Mo3Se3Te [R-3], random alloy | r2SCAN | cell volume per atom: 23 Å3/atom